CaZrP₂ (space group R3m), (11-20)-oriented surface, 3.8 Å thin film by HSE06 hybrid DFT -> conduction band minimum below the vacuum level 3.5 eV
Si₂CGe (space group Fmm2), (110)-oriented surface, 4.9 Å thin film by r2SCAN meta-GGA -> conduction band minimum below the vacuum level 4.7 eV
cadmium diarsenide (space group P4₁2₁2), (001)-oriented surface, 15.5 Å thin film by DFT-LDA -> conduction band minimum below the vacuum level 3.8 eV
GaAl₃P₃As, thin film exposing the (11-20) face, ca. 10 Å thick, in the ordered crystal's own setting by HISS+SOC -> conduction band minimum below the vacuum level 3.7 eV
Mg₂MnCl₆, atomically thin sheet by HSE06 hybrid DFT -> conduction band minimum below the vacuum level 2.9 eV
Sr₄Sb₂O (space group I4mm), (100)-oriented surface, 9.9 Å thin film by GGA-PBEsol -> conduction band minimum below the vacuum level 2.4 eV
BaSrW₂O₈ (space group I-4m2), (100)-oriented surface, 3.9 Å thin film by HSE06 hybrid DFT -> conduction band minimum below the vacuum level 2.0 eV
TlCNS (space group Pbcm), (010)-oriented surface, 13.3 Å thin film by HSE06 hybrid DFT -> conduction band minimum below the vacuum level 3.3 eV
Na₂Li₂HfO₄ (space group C2/m), (001)-oriented surface, 6.1 Å thin film by GGA-PBEsol (remark: doubtful: two programs disagree under PBEsol) -> conduction band minimum below the vacuum level 1.2 eV
lithium superoxide (space group Pbca), (001)-oriented surface, 11.0 Å thin film by vdW-DF-cx -> conduction band minimum below the vacuum level 4.6 eV
Y₂CF₂, thin film exposing the (11-20) face, ~7 Å thick, indexed on the ordered crystal's axes, outermost Y replaced by Sc by HSE06 hybrid DFT -> conduction band minimum below the vacuum level 1.7 eV
FeBi2F8 (space group C2/m), (010) surface, 7.3 Å film by HSE06 hybrid DFT -> conduction band minimum below the vacuum level 2.9 eV
SrCrMn2F8 (space group Cmmm), (010) surface, 11.1 Å film by r2SCAN meta-GGA (remark: not the ground state) -> conduction band minimum below the vacuum level 2.7 eV
NpSeO₅ (space group P2₁/m), atomically thin sheet, 2 ML by rVV10 -> conduction band minimum below the vacuum level 5.6 eV
Cs2Cu2SSe (space group Amm2), (010) surface, 10.7 Å film by GGA-PBEsol -> conduction band minimum below the vacuum level 1.3 eV
CaTiN₂ (space group Pmmn), (100)-oriented surface, 3.6 Å thin film by r²SCAN+rVV10 -> conduction band minimum below the vacuum level 1.4 eV
BeZnSn₂As₄ (space group I-4), (100)-oriented surface, 5.7 Å thin film by DFT-LDA -> conduction band minimum below the vacuum level 4.3 eV
Cs₂Ga₂As₂O (space group C2/m), (110)-oriented surface, 3.8 Å thin film by DFT-LDA -> conduction band minimum below the vacuum level 2.1 eV
Fr₂AgAuCl₆ (space group I4/mmm), (100)-oriented surface, 7.2 Å thin film by HISS -> conduction band minimum below the vacuum level 4.6 eV
SnGeO₃ (space group R-3), atomically thin sheet, 2 ML by DFT-LDA -> conduction band minimum below the vacuum level 2.9 eV
Ge₃SiC₄ (space group Cm), (010)-oriented surface, 13.0 Å thin film by r2SCAN meta-GGA -> conduction band minimum below the vacuum level 4.9 eV
Sr₂Pb (space group Pnma), (001)-oriented surface, 5.0 Å thin film by r²SCAN+SOC -> conduction band minimum below the vacuum level 2.2 eV
ZrTiO4 (space group P-421m), (100) surface, 9.4 Å film by OFR2 -> conduction band minimum below the vacuum level 4.2 eV
PtSSe (space group C2/m), atomically thin sheet, 4 ML by rVV10 -> conduction band minimum below the vacuum level 5.1 eV